{"compound": "Nb4Co", "space_group": "Fmmm", "method": "PET-OMat-S (machine-learned potential)", "lowest optical phonon at the zone centre (negative if imaginary) [cm⁻¹]": 74.61}
{"compound": "TiCu3", "space_group": "Pm-3m", "system": "on the lattice of TiPd3", "method": "DFT (LDA)", "lowest optical phonon at the zone centre (negative if imaginary) [cm⁻¹]": 86.86}
{"compound": "ScAuGe", "space_group": "P63mc", "method": "DFT-HSE06", "theoretical band gap [eV]": 0.0}
{"compound": "Y2ZnAl", "space_group": "Amm2", "method": "r2SCAN+SOC", "density of states within about 0.2 eV of the Fermi level [states/eV per atom]": 0.899, "mean Fermi velocity [10⁵ m/s]": 2.850}